amorphous InGaZnO4 of low density (5.24 g/cm³), Ga atom (bonded to 4 O at 1.80 to 1.89 Å), defect-free, quenched sample 6; LAK on r²SCAN geometries (remark: such values missed their lab check; a learned potential made the glass; the sign means little, as η is near 1); ⁷¹Ga quadrupolar coupling constant C_Q 14.5 MHz